First-principles data

shandite-type Tl2Pd3S2 was studied in PBEsol, where its bulk modulus B equals 70 GPa.

AlSr3O (Pm-3m, No. 221) was studied in MACE-MPA-0 (machine-learned potential), where its bulk modulus B equals 39 GPa.

Within PBEsol, Ti6C2O (P4_2/mnm, No. 136) is found to have a bulk modulus B of 198 GPa.

Within r2SCAN, ordered Ta0.5Nb1.5C (Pmc2_1, No. 26) is found to have a bulk modulus B of 247 GPa.

YLaO2Te (I4mm, No. 107) was studied in MACE-MPA-0 (machine-learned potential), where its bulk modulus B equals 86 GPa.

ZnCu2SiSSe3 (Cm, No. 8) was studied in PET-OMat-S (machine-learned potential), where its bulk modulus B equals 67 GPa.

Within EAM (force field), CoW3Mo2Ta6 (Immm, No. 71) is found to have a bulk modulus B of 208 GPa.

Within r2SCAN, ordered FeSi0.75Ge0.25 (Im-3m, No. 229) is found to have a bulk modulus B of 252 GPa.

Within PBEsol, PdTi2Hf4Sb (Pm, No. 6) is found to have a bulk modulus B of 130 GPa.

Within r2SCAN, rock salt TiN (Fm-3m, No. 225) is found to have a bulk modulus B of 296 GPa. As measured, it has a bulk modulus of 277 GPa.

ordered ZrS1.5Se0.5 (Pmn2_1, No. 31) was studied in rVV10, where its bulk modulus B equals 37 GPa.

Fe4Ir (I4/m) was studied in PBEsol, where its bulk modulus B equals 211 GPa.

CuSr2O3 (Immm, No. 71) was studied in PBEsol, where its bulk modulus B equals 108 GPa.

Within HISS, Al7RhRu6 (P4/mmm, No. 123) is found to have a bulk modulus B of 234 GPa.

AlBPSb (P3m1, No. 156) was studied in PBEsol, where its bulk modulus B equals 91 GPa.

GaScMg (P-62m, No. 189) was studied in MACE-MPA-0 (machine-learned potential), where its bulk modulus B equals 67 GPa.

Within EAM (force field), Ni6Cu5Al (Immm) is found to have a bulk modulus B of 124 GPa.

Within PBEsol, Pd4Cr (I4/m, No. 87) (remark: not the ground state) is found to have a bulk modulus B of 186 GPa.

HfV2Mo3Si3 (Amm2) was studied in MACE-MPA-0 (machine-learned potential), where its bulk modulus B equals 208 GPa.

Pb3SnLi2Cl10 (P1, No. 1) was studied in MACE-MPA-0 (machine-learned potential) (remark: doubtful: it relaxed to a cell whose proportions differ from the given one's by over 8%), where its bulk modulus B equals 16 GPa.

Fe2YBSi (I4mm, No. 107) was studied in PET-OMat-S (machine-learned potential), where its bulk modulus B equals 121 GPa.

Within MEAM (force field), TiNi2 (P63/mmc) is found to have a bulk modulus B of 158 GPa.

Pd2WHfSi2 (Pmn2_1, No. 31) was studied in SevenNet-0 (machine-learned potential), where its bulk modulus B equals 197 GPa.

Within PBEsol, AlBaAsPO8 (P3m1, No. 156) is found to have a bulk modulus B of 76 GPa.

CoMgNa2F6 (R3, No. 146) was studied in PBEsol, where its bulk modulus B equals 76 GPa.

Within SevenNet-0+D3(BJ) (machine-learned potential), Ti2TeSe6 (C2/m, No. 12) is found to have a bulk modulus B of 33 GPa.

Within PBEsol, TiTaCo2Al4 (P4mm) is found to have a bulk modulus B of 140 GPa.

ZnRu2Ba3O9 (P-3m1, No. 164) was studied in SevenNet-0 (machine-learned potential), where its bulk modulus B equals 121 GPa.

Within PBEsol, La4Al3O10 (I4/mmm) is found to have a bulk modulus B of 193 GPa.

Within MACE-MPA-0 (machine-learned potential), Pt2CoSc (P4/mmm, No. 123) is found to have a bulk modulus B of 188 GPa.

Pt10Sc2SiGe (I4/mmm, No. 139) was studied in PET-OMat-S (machine-learned potential), where its bulk modulus B equals 194 GPa.

TaW2B4 (Immm) was studied in PBEsol, where its bulk modulus B equals 345 GPa.